Computed values

The reaction Hf(OCH3)2* + 2 F* → Hf vacancy + HfF2(OCH3)2(g) at a top Hf atom (originally bonded to 5 F and 1 O) on amorphous HfO2 with 6.7 F per nm² (1.19 nm² cell) was studied in RPBE//r2SCAN+rVV10 (remark: not checked against measurements; one patch of a glass that a learned potential made; the surface is metastable, as it has a lower form), where its desorption energy of the etch product equals 1.73 eV.